With PBEsol on r²SCAN geometries, we obtain for W at an interstitial site (Wᵢ) in tantalum aluminum carbide Ta₂AlC (space group P6₃/mmc) (remark: not checked against measurements) a solution energy of W relative to bulk W of 3.22 eV.

Calculations on F trapped at a vacancy of Ru in RuAl (space group Pm-3m) (F next to 2 Al and 2 Ru, including the vacancy's formation, F taken from F2 gas, removed Ru referred to the pure element) with r²SCAN+rVV10 on rescaled r²SCAN geometries (remark: not checked against measurements) yield a heat of solution without zero-point correction of -0.33 eV and a ΔE_sol (with r2SCAN ZPE correction) of -0.32 eV.